DFT results

With r2SCAN meta-GGA, we obtain for LaRhGeSi2 (I4mm, #107) a C_abs/V of a small sphere in water (400–700 nm) of 13 μm²/μm³ and a C_abs/V of a small sphere in water (700–1350 nm) of 4.5 μm²/μm³.
Calculations on ThNi2P2 (P4/nmm, #129) with r2SCAN meta-GGA yield a calculated E_g of 0.00 eV.
With r2SCAN meta-GGA, we obtain for W2P3 (C2/m, #12) an ε″ (interband, 3 eV) of 13 and an ε″ (interband, 5 eV) of 15.
With r2SCAN+rVV10, we obtain for Zr3TiS8 (R-3m, #166) a bulk modulus B_0 of 37 GPa.
With r2SCAN meta-GGA, we obtain for NpFe (Fd-3m, #227) a D(E_F) of 0.77 per eV per atom.
With r2SCAN meta-GGA, we obtain for LaMg2GeSi (I4mm, #107) an average Bader volume of La of 24.6 Å3, an average Bader volume of Mg of 6.9 Å3, an average Bader volume of Ge of 35.9 Å3 and an average Bader volume of Si of 35.7 Å3.
With r2SCAN+U, we obtain for K2NaMnF6 (I4/mmm, #139) a m*_DOS (electrons) of 5.3 mₑ, an effective DOS N_c (T = 300 K) of 3.1e+20 cm^-3, an energy of the opposite-spin conduction band minimum above the CBM of 2.05 eV, a valence-band hole effective mass of 11 mₑ, a density of states effective mass of holes of 7.3 mₑ and a 300 K effective density of valence-band states N_V of 4.9e+20 cm^-3.
Calculations on Fr4USe5 (I4) with r2SCAN+rVV10 yield an average Bader volume of Fr of 44.7 Å3, an average Bader volume of U of 21.5 Å3 and an average Bader volume of Se of 42.3 Å3.
Calculations on La8IrCu2 (C2/m) with r2SCAN meta-GGA yield a volume per atom of 29.7 Å³/atom.
Calculations on BaAgInBi2 (I-4m2, #119) with r2SCAN+rVV10 yield a ΔH_f of -0.46 eV atom⁻¹.
With r2SCAN meta-GGA, we obtain for Y4UP5 (Immm) a volume per atom of 22.9 Å³/atom.
With r2SCAN meta-GGA, we obtain for Sr3NiC4 (C2/m, #12) an ε″ (interband, 3 eV) of 4.5 and an ε″ (interband, 5 eV) of 3.4.